## Al₃InP₄/GaP heterostructure with an anion-first interface and +1.4% strain in GaP
LDA results
remark: positive if it keeps its carrier in the second material
valence band offset: 0.429 eV
conduction band offset: -0.0867 eV

## four-coordinate vacancy with two Y neighbors in HfO₂ at a relative chemical potential Δμ(O) of −4.15 eV
HSE06 results
remark: Fermi level 2 eV below the conduction edge
formation energy: 3.28 eV

## Ge–45% Si alloy with aluminum doping of 10^17.8 cm⁻³, grown at 600 °C under a hydrogen partial pressure of 10^−1 bar and post-annealed at 300 °C
HSE (25% exact exchange in Si, 33% in Ge) results
acceptor level: 0.0226 eV

## NaGaSiTe₄ (I-4)
r2SCAN+rVV10 results
volume: 34.7 Å³ per atom